DFT results

Q: What does LDA + Landauer transport give for manganese at a Σ7 (321)[-111] symmetrical tilt grain boundary in face-centered cubic copper (Cu-site substitution, solute areal density 1.05 nm⁻²) (remark: the same calculation in r2SCAN missed its lab check on pure metals' clean boundaries; the functionals differ widely on the added resistance; what a magnetic solute adds depends strongly on the functional; may not be converged)?
A: The excess specific resistance relative to the clean boundary is 0.029 fΩ m², the resistance-area product is 0.180 fΩ m², the 1 − T̄ (T̄ = mean electron transmission probability) is 17.1 % and the areal Landauer conductance is 0.9503 ×10¹⁵ S/m².

Q: What does PBEsol + spin-orbit coupling + Landauer transport give for Ti solutes at the coherent Σ3 (112) twin, tilt axis [1-10], in bcc W (W-site substitution, solute areal density 8.13 nm⁻²) (remark: the same calculation in r2SCAN missed its lab check on pure metals' clean boundaries; the solute hardly binds there; the solute's site lies off the boundary plane; the solute changed the boundary's structure; the functionals differ widely on the added resistance; may not be converged)?
A: The excess specific resistance relative to the clean boundary is 0.14 fΩ m², the resistance-area product is 1.33 fΩ m², the 1 − T̄ (T̄ = mean electron transmission probability) is 51.1 % and the areal Landauer conductance is 0.3829 ×10¹⁵ S/m².

Task: estimate the PBEsol + spin-orbit coupling + Landauer transport result for N at the Σ5 (001) twist grain boundary in fcc Ir (interstitial, 2.71 solute atoms per nm²) (remark: the same calculation in r2SCAN missed its lab check on pure metals' clean boundaries; may not be converged).
Answer: excess specific resistance relative to the clean boundary -0.025 fΩ m², resistance-area product 0.587 fΩ m², 1 − T̄ (T̄ = mean electron transmission probability) 53.0 % and areal Landauer conductance 0.9035 ×10¹⁵ S/m²

Q: What does LDA + Landauer transport give for Mn at the grain boundary of a Σ7 (321)[-111] symmetric tilt bicrystal of bcc Mo (Mo-site substitution, solute areal density 1.08 nm⁻²) (remark: the same calculation in r2SCAN missed its lab check on pure metals' clean boundaries; the functionals differ widely on the added resistance; what a magnetic solute adds depends strongly on the functional; the functionals differ on the solute's moment; may not be converged; its magnetic state is unsure)?
A: The excess specific resistance relative to the clean boundary is 0.001 fΩ m², the resistance-area product is 0.729 fΩ m², the 1 − T̄ (T̄ = mean electron transmission probability) is 47.6 % and the areal Landauer conductance is 0.6538 ×10¹⁵ S/m².